DFT results

## coincidence interface of Al(111) with Ti-terminated TiN(111), lattices matched 13:12 by surface cells, in-plane rotation 16.1°, TiN lattice strained to fit by -1.7% and -1.7%
DFT (r2SCAN) results
remark: an idealized interface
shortest Al-N distance across the interface: 3.73 Å
shortest Al-Ti distance across the interface: 2.75 Å

## coincidence interface of Al3Sc(111) with Ta-terminated WC-type TaN(0001), lattices matched 1:4 by surface cells, in-plane rotation 0°, TaN lattice strained to fit by -1.6% and -1.6%
DFT (r2SCAN) results
remark: an idealized interface
shortest Al-N distance across the interface: 3.78 Å
shortest Al-Ta distance across the interface: 2.82 Å
shortest Sc-N distance across the interface: 4.02 Å
shortest Sc-Ta distance across the interface: 3.06 Å